First-principles data

r2SCAN shifted to the HSE06 gap run on Sr₄Sn₄O₁₁ (No. 6) finished: index of refraction at 589 nm for light polarized 32° from the c-axis = 2.26, refractive index at 589 nm in a direction 32° from the a axis = 2.27, refractive index along the b axis at 589 nm = 2.80
r2SCAN+U shifted to the HSE06 gap run on PbCo₂(HPO₃)₃ (No. 8) finished: index of refraction at 589 nm for light polarized 8° from the c-axis = 1.80, refractive index (589 nm, nearly ⊥ bc plane) = 1.81, refractive index along the b axis at 589 nm = 1.82
r2SCAN+rVV10 shifted to the HSE06 gap run on C₁₆H₁₄N₄O (No. 4) finished: refractive index along the b axis at 589 nm = 1.72, index of refraction at 589 nm for light polarized 30° from the c-axis = 1.76, refractive index at 589 nm in a direction 36° from the a axis = 1.88
r2SCAN shifted to the HSE06 gap run on Rb₂KOsO₄ (No. 139) finished: refractive index at 589 nm (E ⊥ c) = 2.09, refractive index for 589 nm light polarised parallel to the c-axis = 1.71
r2SCAN+U shifted to the HSE06 gap run on Mg₆NiCoO₈ (No. 123) finished: refractive index at 589 nm (E ⊥ c) = 1.84, refractive index for 589 nm light polarised parallel to the c-axis = 1.81
r2SCAN+rVV10 shifted to the HSE06 gap run on Cs₂SnSbH (No. 11) finished: index of refraction at 589 nm for light polarized 50° from the c-axis = 2.60, refractive index at 589 nm in a direction 40° from the a axis = 2.82, refractive index along the b axis at 589 nm = 3.98
r2SCAN+rVV10 shifted to the HSE06 gap run on C₄H₁₀Cl₄HfSe₂ (No. 4) finished: index of refraction at 589 nm for light polarized 30° from the c-axis = 1.83, refractive index along the b axis at 589 nm = 1.83, refractive index at 589 nm in a direction 56° from the a axis = 1.88
r2SCAN+U+rVV10 shifted to the HSE06 gap run on CsMn₂PuCl₈ (No. 148) finished: refractive index at 589 nm (E ⊥ c) = 1.70, refractive index for 589 nm light polarised parallel to the c-axis = 1.71
r2SCAN shifted to the HSE06 gap run on Li₅CoH₈ (No. 65) finished: a-axis refractive index at 589 nm = 1.85, refractive index along the b axis at 589 nm = 1.83, refractive index for 589 nm light polarised parallel to the c-axis = 1.85
r2SCAN+U shifted to the HSE06 gap run on Mg₂NiO₄ (No. 74) finished: a-axis refractive index at 589 nm = 2.62, refractive index along the b axis at 589 nm = 2.31, refractive index for 589 nm light polarised parallel to the c-axis = 2.51
r2SCAN+rVV10 shifted to the HSE06 gap run on Rb2PbBr4 (Pbam) finished: a-axis refractive index at 589 nm = 1.88, refractive index along the b axis at 589 nm = 1.91, refractive index for 589 nm light polarised parallel to the c-axis = 1.93
r2SCAN shifted to the HSE06 gap run on Na₄CrTi₃S₈ (No. 160) finished: refractive index at 589 nm (E ⊥ c) = 3.54, refractive index for 589 nm light polarised parallel to the c-axis = 2.36
r2SCAN+rVV10 shifted to the HSE06 gap run on CdZnSe₂ (No. 8) finished: refractive index along the b axis at 589 nm = 2.73, a-axis refractive index at 589 nm = 2.76, index of refraction at 589 nm for light polarized perpendicular to the ab-plane = 2.79
r2SCAN+rVV10 shifted to the HSE06 gap run on C14H13N3O2S (P-1) finished: refractive index at 589 nm in a direction 19° from the a axis = 1.60, index of refraction at 589 nm for light polarized 48° from the c-axis = 2.03, n(589 nm) at 34° from the b axis = 2.26
r2SCAN+rVV10 shifted to the HSE06 gap run on KPb2LaCl8 (Pmmm) finished: a-axis refractive index at 589 nm = 1.98, refractive index along the b axis at 589 nm = 2.00, refractive index for 589 nm light polarised parallel to the c-axis = 1.99
r2SCAN shifted to the HSE06 gap run on LaB3O6 (P21/c) finished: refractive index along the b axis at 589 nm = 1.79, refractive index at 589 nm in a direction 36° from the a axis = 1.81, index of refraction at 589 nm for light polarized 37° from the c-axis = 1.82 [experiment: LaB3O6 (phase not stated): refractive index 1.694 (at 589 nm, least principal value)]
r2SCAN+rVV10 shifted to the HSE06 gap run on MgHg4S5 (I-4m2) finished: refractive index at 589 nm (E ⊥ c) = 2.62, refractive index for 589 nm light polarised parallel to the c-axis = 2.74
r2SCAN shifted to the HSE06 gap run on MnSc₂NpO₈ (No. 65) finished: a-axis refractive index at 589 nm = 2.49, refractive index along the b axis at 589 nm = 2.22, refractive index for 589 nm light polarised parallel to the c-axis = 2.61
r2SCAN+rVV10 shifted to the HSE06 gap run on C₁₈H₁₆CoN₁₄O₂ (No. 2) finished: n(589 nm) at 44° from the b axis = 1.55, n(589 nm) at 51° from the b axis = 1.82, index of refraction at 589 nm for light polarized 37° from the c-axis = 1.89
r2SCAN+rVV10 shifted to the HSE06 gap run on C₇H₆AgNO₂ (No. 33) finished: a-axis refractive index at 589 nm = 1.99, refractive index along the b axis at 589 nm = 1.91, refractive index for 589 nm light polarised parallel to the c-axis = 1.82
r2SCAN+U shifted to the HSE06 gap run on MgAl₂VO₆ (No. 1) finished: index of refraction at 589 nm for light polarized 33° from the c-axis = 1.93, n(589 nm) at 24° from the b axis = 1.97, refractive index at 589 nm in a direction 23° from the a axis = 2.05
r2SCAN+U shifted to the HSE06 gap run on CaFeSbO₅ (No. 15) finished: index of refraction at 589 nm for light polarized 27° from the c-axis = 1.90, refractive index at 589 nm in a direction 51° from the a axis = 1.94, refractive index along the b axis at 589 nm = 1.99
r2SCAN shifted to the HSE06 gap run on BiMg₂HfO₆ (No. 146) finished: refractive index at 589 nm (E ⊥ c) = 2.44, refractive index for 589 nm light polarised parallel to the c-axis = 2.31
r2SCAN shifted to the HSE06 gap with spin–orbit coupling run on BaBiAuSe3 (P21/m) finished: refractive index (589 nm, nearly ⊥ bc plane) = 3.73, index of refraction at 589 nm for light polarized 3° from the c-axis = 3.76, refractive index along the b axis at 589 nm = 3.84